DFT results

With DFT (r2SCAN), we obtain for Au on Si's site at the Lomer edge dislocation in Si (elemental silicon) (space group No. 227) (Burgers vector 1/2⟨110⟩, line along ⟨110⟩, glide plane (001), core structure: 5/7 ring, one defect per 15.4 Å of line) (remark: the crystal between the cell's cores is strongly sheared) a nearest-neighbor distance of Au at the dislocation core, charge state -1 of 2.48 angstrom, a Loewdin partial charge of the gold atom at the dislocation core, for overall defect charge -1 of 0.66 e, a distance of the lowest-energy site from the dislocation core centre, charge state -1 of 2.9 angstrom and an excess Voronoi cell volume in the defect-free core at its preferred segregation site (charge state -1) of 20.7 %.
With DFT-PBEsol, we obtain for Au on Cu's site at the 1/2⟨110⟩ edge dislocation in Cu (copper) (space group No. 225) (dislocation with b = 1/2⟨110⟩ lying along ⟨112⟩ in the (111) slip plane, defect–image distance 8.7 Å along the line) an Au nearest-neighbour distance at the dislocation core of 2.53 angstrom, a net charge of Au at the dislocation core from Löwdin population analysis of 0.13 e, a distance of the lowest-energy site from the dislocation core centre of 4.3 angstrom and a Voronoi excess volume of its most favourable core site before segregation of 5.9 %.